First-principles data

With r²SCAN, we obtain for Ta$_2$NbCN$_2$ [Cm] a mean distance from N to its 6 nearest neighbours of 2.239 Å and a mean distance from C to its 6 nearest neighbours of 2.237 Å.